Computed values

compound & symmetry & case & theory & lattice constant a [Å] & lattice constant c [Å] & density [g/cm³] & mean distance to the nearest neighbour [Å] & shortest distance from Sb to its first shell of neighbours [Å] & longest distance from Sb to its first shell of neighbours [Å] \\
\hline
Zr$_2$Co$_2$PSb & R3m & under an applied pressure of 3 GPa & DFT (PBE) & 4.143 & 20.43 & 7.433 & 2.450 & 2.576 & 2.611 \\